According to DFT-r2SCAN, Cd3In3P3Se2S [No. 8] has a calculated E_gap of 1.03 eV.

According to WC, CuTiSn [No. 186] has a density of states within about 0.2 eV of the Fermi energy of 0.573 states/eV per atom.